Simulation summary

SrFeCoSi2 in I-4m2 by DFT (r2SCAN) => ε_1 at 633 nm 2.8, imaginary permittivity ε″ at 633 nm 11
Zn2CuTi in P4/mmm, #123 by DFT (r2SCAN) => hyperbolic bandwidth 0.00 eV, average interband dielectric loss factor ε″ over the 800–2500 nm band 28
Sn4Ir3NiSr2 in P-4m2, #115 by DFT (r2SCAN) => mean atomic volume 22.1 Å^3/atom
InNiTb in P-62m, #189 by DFT (r2SCAN) => mean atomic volume 20.0 Å^3/atom
PuFeCsCl6 in C2, #5 by r2SCAN+U+rVV10 => total magnetic moment per atom 0.11 μB per atom
CsCrGe2Cl8 in P-3 by r2SCAN+U+rVV10 => electron density-of-states effective mass 4.8 m_0, conduction band effective density of states N_c at 300 K 2.6e+20 cm⁻³, energy of the next same-spin conduction band above the lowest conduction band 0.06 eV, separation between the spin-up and spin-down conduction band minima 0.96 eV, effective mass of a hole (m*_h) 3.4 m_0, valence-band density-of-states effective mass 3.7 m_0
Ag4Sb3Se8 in R-3m by r2SCAN+rVV10 => occupied Se 4p band center relative to the Fermi level -2.98 eV
ordered MgI1.5Br0.5 in C2/m, #12 by r2SCAN+rVV10 => electron m* (∥ b) 0.38 m_0, effective mass of electrons at an angle of 5° to the crystallographic c axis 0.44 m_0, m_e* (5° from a*) 0.63 m_0
C5H8O3S in P-1, #2 by r2SCAN+rVV10 => electron density-of-states effective mass 7.5 m_0, conduction band effective density of states N_c at 300 K 5.1e+20 cm⁻³, energy distance from the lowest conduction band to the next 0.02 eV, effective mass of a hole (m*_h) 10 m_0, valence-band density-of-states effective mass 11 m_0, effective density of states in the valence band at 300 K 9.3e+20 cm⁻³
MgGa2SnN4 in I-42m by DFT (r2SCAN) => shear modulus of elasticity 84.0 GPa, elastic modulus 215 GPa, lateral contraction ratio ν 0.28, ρ 5.59 g/cm^3, incompressibility K 163 GPa, universal anisotropy 1.2
C10H18Cl3EuN2O5 in P-1, #2, 151Eu Mössbauer spectrum by r2SCAN+rVV10 => δ(Eu) relative to EuF3 1.1 mm/s
BiCaNaCl6 in P-31c, #163 by r2SCAN+rVV10 => mean Na Bader volume 9.6 Å3, mean Ca Bader volume 13.0 Å3, mean Bi Bader volume 20.2 Å3, mean Cl Bader volume 34.2 Å3
YAg2KBr6 in R3, #146 by r2SCAN+rVV10 => ab-plane effective electron mass 0.39 m_0, electron effective mass along [001] 0.38 m_0
V2O3F in C2, #5 by r2SCAN+U => hole effective mass along c 4.9 m_0, m_h* (⊥ bc plane) 11 m_0, hole eff. mass (b direction) 25 m_0
Zr2La in Cmcm, #63 by DFT (r2SCAN) => bare plasma frequency ω_pl 2.62 eV, Fermi-surface rms average of v_F 3.46 ×10⁵ m/s, resistivity–mean free path product (ρλ) 27.2 ×10⁻¹⁶ Ω m², ω_p,min 1.48 eV, ω_p,max 3.32 eV, resistivity scaling figure of merit ρλ for the best axis 17.4 ×10⁻¹⁶ Ω m²
NpYNa2Te4 in P2/m, #10 by r2SCAN+rVV10 => average Na Bader charge 0.86 e, average Y Bader charge 1.88 e, average Np Bader charge 1.67 e, average Te Bader charge -1.32 e